{"compound": "beta-La2WO6", "space_group": "P212121", "system": "point defect N_O, 4a site at (0.0, 0.29, 0.82)", "method": "r²SCAN with HSE06 band edges", "zero phonon line (electron capture at charge 0) [eV]": 3.33, "relaxation energy (electron capture at charge 0) [eV]": 1.12, "mean phonon energy (electron capture at charge 0) [meV]": 58, "lower bound on the Huang Rhys factor (electron capture at charge 0)": 19.3, "classical barrier to nonradiative capture (electron capture at charge 0) [eV]": 1.08, "emission peak if radiative (electron capture at charge 0) [eV]": 2.21}
{"compound": "BaTeS3", "space_group": "Pnma", "system": "point defect S_i", "method": "r²SCAN+rVV10 with HSE06 band edges", "remark": "further charges may be stable", "zero phonon line (electron capture at charge +2) [eV]": 1.86, "relaxation energy (electron capture at charge +2) [eV]": 1.16, "mean phonon energy (electron capture at charge +2) [meV]": 14, "lower bound on the Huang Rhys factor (electron capture at charge +2)": 83.5, "classical barrier to nonradiative capture (electron capture at charge +2) [eV]": 0.11, "emission peak if radiative (electron capture at charge +2) [eV]": 0.70}
{"compound": "strontium titanium oxide (SrTiO3)", "space_group": "Imma", "system": "point defect N_O, 8g (0.25, 0.51, 0.25)", "method": "r²SCAN with HSE06 band edges", "remark": "further charges may be stable; By its imaginary polar vibration the perfect crystal would distort at 0 K, and these numbers are for the undistorted form", "zero phonon line (electron capture at charge 0) [eV]": 1.99, "relaxation energy (electron capture at charge 0) [eV]": 1.04, "mean phonon energy (electron capture at charge 0) [meV]": 62, "lower bound on the Huang Rhys factor (electron capture at charge 0)": 16.8, "classical barrier to nonradiative capture (electron capture at charge 0) [eV]": 0.21, "emission peak if radiative (electron capture at charge 0) [eV]": 0.95}
{"compound": "BeSiAsP", "space_group": "I212121", "system": "point defect Cr_Be", "method": "r²SCAN with HSE06 band edges", "zero phonon line (electron capture at charge +1) [eV]": 0.77, "relaxation energy (electron capture at charge +1) [eV]": 0.10, "mean phonon energy (electron capture at charge +1) [meV]": 41, "lower bound on the Huang Rhys factor (electron capture at charge +1)": 2.5, "classical barrier to nonradiative capture (electron capture at charge +1) [eV]": 1.08, "emission peak if radiative (electron capture at charge +1) [eV]": 0.66}